r2SCAN gives Mg8RhIn5 [I-4] an imaginary part of the dielectric constant due to interband transitions at 0.5 eV of 175, an imaginary part of the dielectric constant due to interband transitions at 0.75 eV of 124, an imaginary part of the dielectric constant due to interband transitions at 1 eV of 81, an imaginary part of the dielectric constant due to interband transitions at 1.25 eV of 50, an imaginary part of the dielectric constant due to interband transitions at 1.5 eV of 34 and an imaginary part of the dielectric constant due to interband transitions at 2 eV of 20.
r²SCAN+rVV10 gives BaGa4Se7 [Pmn2_1] a hull distance of 3 meV atom⁻¹, a cohesive energy (E_coh) of 3.80 eV per atom and a density of 5.17 g/cc.
r2SCAN predicts that SrGa3Al9O19 [P6_3/mmc] has a hull distance of 0.0 meV atom⁻¹, a cohesive energy (E_coh) of 6.08 eV per atom and a density of 4.63 g/cc.
r2SCAN gives V2GaAl2 [C2/c] a V 3d contribution to N(E_F) in states per eV per V atom of 0.77, a Ga 4s contribution to N(E_F) in states per eV per Ga atom of 0.023, a Ga 4p contribution to N(E_F) in states per eV per Ga atom of 0.15 and an Al 3p contribution to N(E_F) in states per eV per Al atom of 0.13.
r2SCAN gives triclinic bikitaite (Li2Al2Si4O11(OH)2·H2O) a Pugh's ductility index (B/G) of 1.41, a compressional wave velocity of 6.47 km s⁻¹, a transverse speed of sound of 3.91 km s⁻¹, an average acoustic velocity of 4.32 km s⁻¹, a Debye temperature of 575 K and a minimum lattice thermal conductivity of 1.6 W/(m K).
r2SCAN gives La6IrPt3 [P21/c] a free-carrier plasma frequency of 1.68 eV, an rms band velocity at the Fermi level of 1.97 ×10⁵ m/s, a figure of merit ρ_0λ of 38.1 ×10⁻¹⁶ Ω m², a lowest plasma frequency ω_p of 1.62 eV, a maximum Drude plasma frequency of 1.73 eV and a ρλ product along the best axis of 37.1 ×10⁻¹⁶ Ω m².
r2SCAN predicts that V6Mn5Si [Immm] has a magnetic moment at the Si site of -0.04 μB.
r2SCAN predicts that Cu2U3Se7 [P6_3] has a Bader partial charge averaged over Cu sites of 0.35 e, a Bader partial charge averaged over U sites of 1.96 e and a Bader partial charge averaged over Se sites of -0.94 e.
r²SCAN+U gives LiCuP3O9 [P2_12_12_1] a Cu 3d electron count per atom (filled states) of 9.1, a Cu 3d-band center vs. VBM (occupied states) of -2.89 eV, a P 3p electron count per atom (filled states) of 1.1, a P 3p-band center vs. VBM (occupied states) of -6.01 eV, an O 2p electron count per atom (filled states) of 5.0 and an O 2p-band center vs. VBM (occupied states) of -3.24 eV.
r²SCAN+rVV10 gives TlCuScBr6 [C2] a formation energy from the elements of -1.2 eV per atom.
r2SCAN predicts that LiCuSnO4 [C2/m] has a Bader partial charge averaged over Li sites of 0.91 e, a Bader partial charge averaged over Cu sites of 1.37 e, a Bader partial charge averaged over Sn sites of 2.52 e and a Bader partial charge averaged over O sites of -1.20 e.
r2SCAN gives SrPtCu2 [R3m] a free-carrier plasma frequency of 4.93 eV, an rms band velocity at the Fermi level of 7.35 ×10⁵ m/s, a figure of merit ρ_0λ of 15.5 ×10⁻¹⁶ Ω m², a lowest plasma frequency ω_p of 3.44 eV, a maximum Drude plasma frequency of 5.53 eV and a ρλ product along the best axis of 12.6 ×10⁻¹⁶ Ω m².
r²SCAN+rVV10 gives Cs2Ce2MgSe6 [C2/m] an electric field gradient V_zz at Cs of -12.0 ×10²¹ V/m², an EFG asymmetry parameter η at the Cs site of 0.02, an absolute value of the nuclear quadrupole coupling constant of cesium of 0.997 MHz, a max. NQR freq. (Cs) of 0.214 MHz, an electric field gradient V_zz at Ce of 6.19 ×10²¹ V/m² and an EFG asymmetry parameter η at the Ce site of 0.03.
r2SCAN predicts that HfCoRhSn [F-43m] has a L* value of 78, a redness (a*) of -10, a b* of 10 and a CIELAB chroma C* of 14.
r2SCAN gives Y3HfRh4 [P4/mmm] a modulus of rigidity of 38.0 GPa, a Young modulus of 104 GPa, a Poisson ratio (ν) of 0.37, a density of 9.23 g/cc, a hydrostatic bulk modulus of 131 GPa and a Ranganathan–Ostoja-Starzewski anisotropy index of 0.12.
r2SCAN predicts that Ti3NbSn2 [Cmmm] has a bulk modulus K of 124 GPa.
r2SCAN gives V2O5 [Pbam] a V 3d electron count per atom (filled states) of 2.9, a V 3d-band center vs. VBM (occupied states) of -3.56 eV, an O 2p electron count per atom (filled states) of 4.7 and an O 2p-band center vs. VBM (occupied states) of -2.57 eV.
r2SCAN predicts that BaNi3Si2 [C2/m] has a 450 nm reflectance of 43 %, a 550 nm reflectance of 51 %, a 633 nm reflectance of 56 % and a 650 nm reflectance of 57 %.
r2SCAN predicts that La5RuSi2 [Pbam] has a ρλ along the worst axis of 32.0 ×10⁻¹⁶ Ω m².
r²SCAN+rVV10 predicts that BaCuScTeSe2 [Cmcm] has an electron effective mass m_n* (density of states) of 0.94 m_e, an effective conduction band density of states (300 K) of 2.3e+19 per cm³, an E_CB2 − E_CB1 of 0.21 eV, a hole eff. mass of 0.44 m_e, a hole density-of-states effective mass of 0.61 m_e and an effective density of states at the valence band edge at 300 K of 1.2e+19 per cm³.
r²SCAN+rVV10 shifted to the HSE06 gap gives Cs3Y3NpSe8 [R-3m] a computed onset energy in excess of the band gap E_g of 0.30 eV, a direct-transition absorption onset at α = 10 × 10⁴ cm⁻¹ of 3.33 eV, a direct absorption coefficient at 589 nm of 0.00 per μm and a maximum theoretical PV efficiency for a 0.5-micrometer-thick absorber (direct absorption only) of 10.5 %.
r²SCAN+U+rVV10 predicts that Mn2SiO3(OH)2·H2O [Pca2_1] has an effective mass of electrons of 0.44 m_e.
r2SCAN gives EuMg5As4 [P-3m1] a computed total gap width in the non-metallic spin channel of 1.47 eV.
r2SCAN gives CaMg2Zn2In2 [R-3m] a free-carrier plasma frequency of 4.32 eV, an rms band velocity at the Fermi level of 7.46 ×10⁵ m/s, a figure of merit ρ_0λ of 20.8 ×10⁻¹⁶ Ω m², a lowest plasma frequency ω_p of 3.51 eV, a maximum Drude plasma frequency of 4.67 eV and a ρλ product along the best axis of 18.6 ×10⁻¹⁶ Ω m².